DFT results

S in No. 14, under an applied pressure of 8 GPa by GLLB-SC (remark: doubtful) → direction-averaged hole mass mh (harmonic mean) 1.024 m_0